InN in P-6m2
functional: MACE-MPA-0 (machine-learned potential)
energy relative to wurtzite: 488.2 meV/atom

GaN in P-6m2
functional: DFT (r2SCAN)
remark: doubtful: it includes the strain energy of another functional's geometry
energy relative to wurtzite: 1010 meV/atom

hawleyite (CdS)
functional: DFT-PBEsol
energy relative to wurtzite: 0.79 meV/atom

GaP in R-3m
functional: SevenNet-l3i5 (machine-learned potential)
energy relative to wurtzite: 129.7 meV/atom

AlN in P63/mmc, started as NiAs type
functional: DFT-PBEsol
energy relative to wurtzite: 268.9 meV/atom

WN in F-43m
functional: PET-OMat-S (machine-learned potential)
energy relative to wurtzite: 266.2 meV/atom

WC-type NNb in P-6m2
functional: PET-OMAD-S (machine-learned potential)
energy relative to wurtzite: -471.3 meV/atom

zincblende BN
functional: DFT-PBE
remark: doubtful: it includes the strain energy of another functional's geometry
energy relative to wurtzite: -17.25 meV/atom

OZn in P63/mmc
functional: DFT (LDA)
energy relative to wurtzite: 296.7 meV/atom

CSi in P3m1
functional: DFT-PBE
energy relative to wurtzite: -2.54 meV/atom

zincblende AlP in F-43m
functional: DFT (r2SCAN)
energy relative to wurtzite: -5.19 meV/atom

BeO in P42/mnm
functional: PW91
remark: doubtful: it includes the strain energy of another functional's geometry
energy relative to wurtzite: 32.17 meV/atom

15R-SZn in R3m
functional: DFT-PBE
energy relative to wurtzite: -1.80 meV/atom

rock-salt AlAs in Fm-3m
functional: LDA+SOC
remark: doubtful: it includes the strain energy of another functional's geometry
energy relative to wurtzite: 203.9 meV/atom

AgI in F-43m, started as zinc blende
functional: SCAN
energy relative to wurtzite: 0.54 meV/atom

AlSb in P63/mmc
functional: SevenNet-0 (machine-learned potential)
energy relative to wurtzite: 198.1 meV/atom